Co3Fe (Pm-3m); PBE; N(E) within ~0.2 eV of E_F 1.058 states/eV per atom; spin polarization near the Fermi level -53.91 %; largest atomic spin magnetic moment 2.526 Bohr magnetons
Ga7As2P2Sb3 (P1); PBE (remark: doubtful: the gap is so narrow that the bands may be inverted); m_h* (harmonic average over directions) 0.047 m₀
AlNbCSi (R3m), neutral Al-on-Si antisite, 28-atom cell, from the pure elements; PBEsol; formation energy E_f 0.10 eV
3R-niobium disulphide (R3m), two-dimensional crystal, 2 layers; optB88-vdW; N(E) within ~0.2 eV of E_F 0.873 states/eV per atom